| Formula | Space group | System | Functional | Result |
|---|---|---|---|---|
| AlCoTi | I4mm | uniaxially strained by -1.5% along [001], zero transverse strain | HSE06 | electronic density of states near the Fermi level (within about 0.2 eV) 0.556 states/eV per atom; mean magnitude of the group velocity on the Fermi surface 3.079 10⁵ m/s; ΔE vs. the undeformed cell 2.248 meV atom⁻¹; uniaxial stress σ (positive in tension) -3.575 GPa |
| BiNi2LaC | Cmcm | - | vdW-DF2 | volume 20 Å³ per atom |